DFT results

rev-vdW-DF2//r²SCAN+rVV10 run on amorphous SiO2 with 4.1 OH/nm², reaction O-H* + Ir(MeCp)(chd) → O-Ir(chd)* + MeCpH (Ir(MeCp)(chd) = (1,3-cyclohexadiene)(methylcyclopentadienyl)iridium), in-plane cell area 1.45 nm² (remark: not checked against measurements; one patch of a glass that a learned potential made; the slab has a lower form) finished: ΔE_rxn (separated reactants → adsorbed products) = -0.41 eV, reaction energy between isolated reactants and isolated products = 1.01 eV, energy cost of desorbing the volatile by-product = 1.42 eV
ωB97M-V//r²SCAN+rVV10 run on fluorine-functionalized amorphous HfO2 at a coverage of 6.7 F/nm², reaction HfCl4 → HfCl3* + Cl*, in-plane cell area 1.19 nm² (remark: not checked against measurements; one patch of a glass that a learned potential made; the slab has a lower form) finished: ΔE_rxn (separated reactants → adsorbed products) = -2.05 eV
rev-vdW-DF2//r²SCAN+rVV10 run on clean TiN(100), reaction Ru(chd)(CO)3 → Ru(chd)(CO)2* + CO* (Ru(chd)(CO)3 = tricarbonyl(1,3-cyclohexadiene)ruthenium) at a full inhibitor layer of aniline (bound by aniline → C6H6N* + ½ H2; 4.5 per nm²), less one molecule per cell,, in-plane cell area 1.78 nm² (remark: not checked against measurements) finished: ΔE_rxn (separated reactants → adsorbed products) = 0.41 eV